| formula | space group | case | theory | remark | result |
|---|---|---|---|---|---|
| monoclinic In6C3TeS2 | Cm, #8 | - | MACE-MPA-0 (machine-learned potential) | - | atomic volume 23.0 Å³ per atom |
| marcasite LiO2 | Pnnm | F substituting for O, 1 in 16 | PBE | doubtful | DOS near EF (about ±0.4 eV) 0.542 states/eV per atom |